First-principles data

amorphous HfO₂ with 6.7 OH/nm², reaction [CHO2]* + Hf(NMe2)4 → NMe2* + [CHO2]Hf(NMe2)3* (Hf(NMe2)4 = tetrakis(dimethylamido)hafnium) at a full inhibitor layer of HCOOH (bound by HCOOH + OH* → CHO2* + H2O; 6.7 per nm²), less one molecule per cell,, cell footprint 1.19 nm², gas pressure set to 10 Pa / transition-state theory on HSE06-D3(BJ)//r2SCAN+rVV10 (remark: not checked against measurements; from a constrained structure, not a true saddle; one patch of a glass that a learned potential made; the product can fall back, so it assumes a further step that takes 1 s; with estimated vibrations) / base-10 logarithm of the per-site net rate in s⁻¹ at 250 °C, assuming no competing reactions: -6.0 / base-10 logarithm of the per-site net rate in s⁻¹ at 350 °C, assuming no competing reactions: -8.4